First-principles data

According to DFT (r2SCAN), a (31-1) slab of ZrHf<sub>2</sub>O (space group Cc) has a surface energy of 2.0 J/m².